Calculated properties

gas-phase dissociation Mo(NtBu)2H → Mo(NtBu)H + NtBu by ωB97M-V//ωB97X-D3(BJ) (remark: not checked against measurements; the double hybrid and the other functionals disagree) → bond dissociation energy at 0 K 4.67 eV
gas-phase dissociation Si(NMe2)2(OEt) → Si(NMe2)2 + OEt by ωB97M-V//ωB97X-D3(BJ) (remark: not checked against measurements; a structure keeps a stray imaginary mode) → bond dissociation energy at 0 K 2.72 eV
gas-phase dissociation AlMe2(dmae) → AlMe(dmae) + CH3, dmae: 2-dimethylaminoethoxo by ωB97M-V//ωB97X-D3(BJ) (remark: not checked against measurements) → bond dissociation energy at 0 K 3.85 eV
Al + SiH$_3$O dissociation channel of the isolated Al(OSiH$_3$) molecule by ωB97M-V//ωB97X-D3(BJ) (remark: not checked against measurements) → bond dissociation energy at 0 K 5.97 eV
the gas-phase dissociation CH3CF=CH2 → CH3CCH2 + F, parent molecule: 2-fluoropropene by B2GP-PLYP-D3(BJ)//ωB97X-D3(BJ) (remark: not checked against measurements) → bond dissociation energy at 0 K 5.26 eV
gas-phase dissociation ReO2(OMe) → ReO(OMe) + O by CCSD(T)//ωB97X-D3(BJ) (remark: not checked against measurements; some of this molecule's thresholds have a large triples correction) → bond dissociation energy at 0 K 7.00 eV
Al + AsH$_3$ dissociation channel of the isolated Al(AsH$_3$) molecule by CCSD(T)//ωB97X-D3(BJ) (remark: not checked against measurements) → bond dissociation energy at 0 K 0.18 eV
dissociation of CBr$_2$I into CBr$_2$ and I in the gas phase by r²SCAN-D4//ωB97X-D3(BJ) (remark: not checked against measurements) → bond dissociation energy at 0 K 1.85 eV
the gas-phase dissociation AsO → As + O by r²SCAN-D4//ωB97X-D3(BJ) (remark: not checked against measurements) → bond dissociation energy at 0 K 4.96 eV
gas-phase dissociation GaMe2(nBu) → GaMe(nBu) + CH3 by B2GP-PLYP-D3(BJ)//ωB97X-D3(BJ) (remark: not checked against measurements) → bond dissociation energy at 0 K 3.18 eV
gas-phase dissociation SiCl(NMe2)2 → Si(NMe2)2 + Cl by PBE0-D3(BJ)//ωB97X-D3(BJ) (remark: not checked against measurements) → bond dissociation energy at 0 K 3.05 eV
gas-phase dissociation Ge(OH)(OtBu) → Ge(OH) + OtBu by ωB97M-V//ωB97X-D3(BJ) (remark: not checked against measurements) → bond dissociation energy at 0 K 4.01 eV
the gas-phase dissociation SbO2Br → SbOBr + O by ωB97M-V//ωB97X-D3(BJ) (remark: not checked against measurements) → bond dissociation energy at 0 K 2.10 eV
gas-phase dissociation Hf(SiMe3)Cl3 → HfCl3 + SiMe3 by PBE0-D3(BJ)//ωB97X-D3(BJ) (remark: not checked against measurements) → bond dissociation energy at 0 K 2.65 eV
dissociation of GeH$_3$(CF$_3$) into GeH$_2$(CF$_3$) and H in the gas phase by CCSD(T)//ωB97X-D3(BJ) (remark: not checked against measurements) → bond dissociation energy at 0 K 3.66 eV
the gas-phase dissociation AlH2(SMe) → AlH2 + SMe by CCSD(T)//ωB97X-D3(BJ) (remark: not checked against measurements) → bond dissociation energy at 0 K 3.91 eV